First-principles data

1. CaAuAs (P63/mmc): DFT-r2SCAN average on-site force constant of Ca 51 N/m, average on-site force constant of Au 86 N/m, average on-site force constant of As 115 N/m
2. Al2 C1 S1 (No. 115): DFT-r2SCAN frequency of the highest phonon mode 809 1/cm, zone-center wavenumber ν$_{LO}$ of the highest longitudinal mode 809 1/cm, average phonon frequency ⟨ω⟩ 400 1/cm, first-moment Debye temperature 767 K, width of the widest forbidden frequency range between phonon bands 81 1/cm, zero-point vibrational energy (ZPVE) 74.4 meV/atom
3. Cu1 F4 Na2 (No. 14): DFT-r2SCAN (remark: without LO-TO splitting) ω$_{max}$(Γ) 515 1/cm
4. SZO (No. 99): DFT-r2SCAN frequency of the highest polar LO mode 759 1/cm